DFT results

InGaZnO4 (space group P2/m, no. 10), N(O)–V(O), row-ordered Ga/Zn, charge state +1, Cs symmetry by HSE06 at r²SCAN's lattice -> mean distance from N to 2 Ga neighbours (for the defect's N) 1.873 Å